Simulation summary

compound  space group  method  hole mass (along b) [m_e]  hole mass (at 20° from the normal to the ab plane) [m_e]
Fe3H6NaO14S2  C2, monoclinic  r²SCAN+U  3.4  7.5